First-principles data

## zinc-blende GaSb (F-43m), vacancy of Ga next to a vacancy of Sb, in its lowest form at each charge
DFT-r2SCAN results
remark: not checked against measurements
algebraically smallest eigenvalue of Pij, the elastic dipole tensor, in the 0 charge state (positive if the crystal expands): -2.6 eV
median of the three elastic dipole tensor eigenvalues for the defect with charge 0 (positive when the crystal tends to expand): 1.0 eV
largest principal value of the elastic dipole tensor in charge state 0 (positive for lattice expansion): 1.0 eV

## a regular Ge-Ge bond near the interface of GeO2 on Ge(001) (model 2), 0.0 Å into the Ge from interface 1, at a site bonded to 3 Ge + 1 O
DFT-HSE06 results
remark: one site in one model; shallow levels aren't counted
most stable charge state over the full Ge bandgap: 0.00 e